First-principles data

Task: estimate the r²SCAN+rVV10 result for YAg2 (No. 139).
Answer: theoretical energy gap 0.00 eV